DFT results

## α-YDS (P-1, triclinic)
r²SCAN results
highest Γ-point phonon frequency without LO–TO splitting: 1050 cm^-1
frequency of the most intense Raman mode in the 120–400 cm⁻¹ range: 362 cm^-1
Raman scattering efficiency of the strongest peak in the 120–400 cm⁻¹ range: 12.4 10⁻⁹ per cm and steradian
area of the most intense Raman band in the 120–400 cm⁻¹ range as a percentage of the full-spectrum area: 6 %
total Raman dS/dΩ (non-LO modes, 120–400 cm⁻¹): 82.3 10⁻⁹ per cm and steradian